Calculated properties

- ordered Sc0.4In0.4Ga0.2N in R-3m, No. 166, neutral N vacancy (V(N)) (next to 6 In), 30 atoms per supercell, pure elements as reference: DFT-PBEsol formation energy E_f 1.8 eV
- RaI3Br in P1, No. 1: PET-MAD-S 1.6 (machine-learned potential) cell volume per atom 43 Å3/atom
- VCoO4 in C2/m, No. 12, vanadium-site Sn (Sn(V)), substituted fraction x = 1/6: DFT (r2SCAN) net μ_spin per cell 3 Bohr magnetons, largest atomic spin magnetic moment 1.742 Bohr magnetons
- LuNaSeS in P2/m, No. 10: DFT-PBEsol cell volume per atom 23 Å3/atom